| formula | symmetry | case | method | Bader charge of Br [e] | Bader volume of Br [Å³] |
|---|---|---|---|---|---|
| RhSi | Pnma | Br interstitial (Br<sub>i</sub>), competing low-energy geometry, Br_Si plus the kicked-out Si in an off-lattice position, Br coordination: 6 Rh + 3 Si, d(Br–nearest ideal Si site) = 0.09 Å | DFT-r2SCAN | -0.26 | 17.5 |
| TiAl3 | I4/mmm | Br migration by the interstitial mechanism, at rest Br takes a site of Al and pushes that atom out, at the highest saddle for diffusion within the (001) plane, Br next to 3 Al and 2 Ti, host Al displaced off the lattice sites | DFT-r2SCAN | -1.46 | 21.4 |